crystal & symmetry & system & method & result \\
\hline
Sn4GeSi3 & R3m & Al substituting for Sn (site 1 of 4), 1 in 16 & DFT-PBEsol & lattice constant a 4.184 Å; lattice constant c 42.39 Å; mean distance from the doped site to its 4 nearest neighbours 2.596 Å; change in volume per atom -1.254 % \\
Nb$_2$CrRuN$_2$ & P4mm & - & DFT-PBEsol & density of states within about 0.2 eV of the Fermi level 0.749 states/eV per atom; shear modulus (Hill average) 157.3 GPa; Young's modulus (Hill average) 403.6 GPa; elastic constant C11 520.5 GPa; elastic constant C12 280.7 GPa; elastic constant C13 164.3 GPa \\